First-principles data

## tetragonal NdNiB in P4/nmm, tetragonal
r2SCAN results
ΔH_f: -0.40 eV per atom